Computed values

Co substituting for Ru at the Σ5 (310)[001] symmetric tilt grain boundary in CsCl-type RuAl, 1.18 solute atoms per nm²; r2SCAN + Landauer transport (remark: this method missed its lab check on pure metals' clean boundaries; what a magnetic solute adds depends strongly on the functional; may not be converged); spin-up specific resistance: 4.37 fΩ m²; RA_↓: 4.38 fΩ m²
bimolecular gas-phase insertion step SiH2 + MoO2Cl2 → MoO2(SiH2Cl)Cl; PBE0-D3(BJ)//ωB97X-D3(BJ) (remark: the same calculation in ωB97M-V missed its lab check on transition metals' reaction enthalpies; a species has a lower, rearranged form); Δ_rH(298 K): -217.3 kJ/mol
gas-phase dissociation RhMeF2⁻ → RhF2 + CH3⁻; ωB97M-V//ωB97X-D3(BJ) (remark: not checked against measurements); 0 K dissociation energy: 4.45 eV
gas-phase dissociative ionization e⁻ + CoCp(C2H4) → Co(C2H4) + Cp⁺ + 2 e⁻; B2GP-PLYP-D3(BJ)//ωB97X-D3(BJ) (remark: not checked against measurements; spin-contaminated; a ground state's spin is unsure); minimum energy thermochemically required for the reaction at 0 K: 12.39 eV
Ge (diamond cubic) Σ17[001](410) STGB; DFT-r2SCAN; distance of closest approach between Ge atoms: 2.39 Å
interstitial O2 molecule in amorphous In-Ga-Zn oxide (In:Ga:Zn = 1:3:6), average over sites adjacent to voids; DFT-HSE06 (remark: a learned potential made the glass; not checked against measurements, and a related check on crystals missed); (0/2-) CTL below the CBM: 0.73 eV; (0/-) CTL below the CBM: 0.76 eV; (-/2-) CTL below the CBM: 0.71 eV
low-density a-InGaZnO4 model with ρ = 5.24 g·cm⁻³, In atom (bonded to 5 O; 2.55 Å from the defect) at an O vacancy holding two H (charge +2; as one H on metal and a hydroxyl; the missing O was bonded to 2 Ga and 1 Zn; nearest metals Ga at 1.8 Å, Zn at 2.0 Å, Ga at 2.7 Å, Zn at 3.1 Å and Zn at 3.6 Å); HSE06 on r2SCAN geometries (remark: such values missed their lab check, which had only other elements; a learned potential made the glass); nuclear quadrupole interaction constant C_Q(¹¹⁵In): 288 MHz
clean Si(001)-2×1 at an in-plane strain of −1.5%, reaction PH3(g) → PH2* + H* (dissociative adsorption) at the two atoms of one dimer (bare Si and bare Si), surface supercell of 2.29 nm²; RPBE//r2SCAN+rVV10 (remark: r2SCAN+rVV10 missed its lab check on barriers); barrier height referenced to the adsorbed state: 0.68 eV; TS energy vs. separated reactants: -0.01 eV; E_a,rev: 1.69 eV
amorphous In-Ga-Zn-O (In:Ga:Zn = 2:2:1), In atom (neighbours O at 2.01, 2.10, 2.14, 2.21, 2.39 and 2.51 Å; nearest metal Ga at 2.96 Å; 2.54 Å from the defect) at interstitial H (charge +1; as a hydroxyl; nearest metals Zn at 2.3 Å, In at 2.5 Å, Zn at 2.6 Å, In at 2.6 Å and In at 2.8 Å); LAK ΔSCF on r2SCAN geometries (remark: not checked against measurements; a learned potential made the glass; without the cell's charged background, about 0.2 eV higher per unit of positive charge); In 3d BE shift vs. mean In BE of the defect-free film: -0.21 eV
gas-phase reaction AuMe(NCMe) → AuMe + MeCN, NCMe: acetonitrile; a collision-limit estimate on r2SCAN-D4//PBE0-D3(BJ) (remark: not checked against measurements); log10(k∞,max/s⁻¹) at 200 °C: 4.5; log10(k∞,max/s⁻¹) at 300 °C: 6.7; log10(k∞,max/s⁻¹) at 400 °C: 8.2
rhombohedral Sb2Te3 [R-3m], Sn on Te's site, on the 6c site with 3 Sb neighbours at a mean 3.00 Å, in the growth that favours it most, with chemical potentials relative to the elements of -0.34 eV for Sn and -0.22 eV for Te; r2SCAN+rVV10 with HSE06 band edges + a hydrogenic model with r2SCAN's band mass (remark: an unsure finite-size correction; a lower state may be missing; not checked against measurements); ΔE_f(q = 0) with the Fermi energy at the VBM: 1.13 eV; ΔE_f(q = -1) with the Fermi energy at the VBM: 1.13 eV
one Hf atom on free-standing pristine monolayer 1H-MoS2; r2SCAN+rVV10 (remark: not checked against measurements; a trap on the path costs more to leave; assumes that the spin changes freely); permeation barrier across the sheet, referenced to the landing site: 2.48 eV
gas-phase reaction Si(SiH3)(OMe)3 → Si(SiH3)(OMe)2 + OMe; ωB97M(2)//PBE0-D3(BJ) (remark: not checked against measurements); BDE at 298 K: 494.2 kJ/mol
gallium nitride, Fe interstitial (Fe_i), charge +3, spin 5/2, about C3v symmetry, nucleus: Ga with 4 N at 1.93 to 1.99 Å, 3.87 Å from the atom with the most spin, mean of 3 alike; DFT-HSE06; ⁶⁹Ga quadrupolar coupling constant C_Q: 12.8 MHz; asymmetry parameter η: 0.65; integrated spin magnetization in the atom's Voronoi volume: 0.001 electrons; atomic s spin population ρ_s (PAW sphere): -0.001 electrons; p-projected spin magnetization within the atom's PAW sphere: 0.001 electrons; integrated d spin density inside the atomic PAW sphere: 0.001 electrons
gas-phase reaction SiMe → Si + Me; a collision-limit estimate on ωB97M-V//PBE0-D3(BJ) (remark: not checked against measurements); log10(k∞,max/s⁻¹) at 200 °C: -16.9; log10(k∞,max/s⁻¹) at 300 °C: -11.1; log10(k∞,max/s⁻¹) at 400 °C: -7.1
ZnO (P63mc) with Br on 2.78% of the O sites (1.2×10²¹ cm⁻³), periodic array of neutral dopants, at the undoped r2SCAN lattice, no spin-orbit coupling; HSE06 on r2SCAN geometries (remark: not checked against measurements); Fermi energy measured from the bottom of the conduction band for rigid filling of the undoped host bands with as many electrons: 1.175 eV; electronic density of states at E_F from the undoped band structure, rigidly filled with the same number of conduction electrons: 1.9e+21 per eV per cm³
Ta(110) with one in four surface atoms substituted by Al; r2SCAN+rVV10 (remark: the added element's arrangement is assumed); WF: 4.6 eV
a single Ru adatom on Co(0001) with Sb in a quarter of its top layer; transition-state theory on RPBE (remark: not checked against measurements; the adatom is metastable, as it's lower once it enters or rearranges the surface; the added element's arrangement is assumed; the prefactor is assumed, and may be tenfold off); surface exchange rate per path for the adatom at 25 °C: 380 s⁻¹; surface exchange rate per path for the adatom at 100 °C: 32000 s⁻¹; surface exchange rate per path for the adatom at 250 °C: 5e+06 s⁻¹; surface exchange rate per path for the adatom at 400 °C: 8.3e+07 s⁻¹
amorphous gallium-zinc oxide (1:1 Ga:Zn), O atom (bonded to 2 Ga and 1 Zn; 3.00 Å from the defect) at an O vacancy (charge 0; the missing O was bonded to 3 Ga; nearest metals Ga at 1.5 Å, Ga at 1.7 Å, Ga at 2.7 Å, Zn at 3.1 Å and Zn at 3.2 Å); HSE06 on r2SCAN geometries (remark: such values missed their lab check; a learned potential made the glass); ¹⁷O QCC (C_Q): 4.84 MHz
ZnMe2 adsorbed on hydroxylated bixbyite In2O3(111), with 3.4 bridging OH per nm², coverage 0.56 per nm², reacted: split into ZnCH3 (on O) and CH3 (on O), 1 Zn-C bond opened; rev-vdW-DF2//r2SCAN+rVV10 (remark: not checked against measurements; electrons probably enter the slab's conduction band, so it's sensitive to the cell and method; other products may be lower); reactive adsorption energy relative to the gas-phase molecule (negative = exothermic): -1.50 eV
rock salt Ga0.75Sc0.25N with Y on 12.5% of the cation sites, stress-free, one quasi-random Ga30Sc12Y6N48 cell; DFT-r2SCAN (remark: not checked against measurements); lattice parameter a: 4.433 Å
thermal ALD of PtSi on Si-terminated PtSi(011) (axes b < a < c) from Pt(MeCp)(CH3)3, then SiH4, then H2, doses: 10 Pa for 2 s then 100 Pa for 10 s then 100 Pa for 10 s, with 5 s purges; a mean-field microkinetic model on optB88-vdW//rev-vdW-DF2 (worse than guessing on published processes) (remark: this model missed its lab check; growth from the precursor alone may be false; the model has no sink for the precursor's carbon, so any that stays limits growth; saturation is unsure, as dense layers rebuild the surface; unlimited, CVD-like growth from an endless supply of gas, with solid C favoured); net Pt gain per ALD cycle at a substrate temperature of 400 °C: 0.32 atoms/nm²; net Si gain per ALD cycle at a substrate temperature of 400 °C: 0.32 atoms/nm²
gas-phase dissociation BHEt2⁺ → BEt2⁺ + H; ωB97M-V//ωB97X-D3(BJ) (remark: not checked against measurements); 0 K dissociation energy: 0.63 eV
gas-phase dissociative attachment (e + AcOH → CH3 + HOCO⁻), parent molecule: acetic acid; r2SCAN-D4//ωB97X-D3(BJ) (remark: not checked against measurements); minimum energy thermochemically required for the reaction at 0 K: 2.50 eV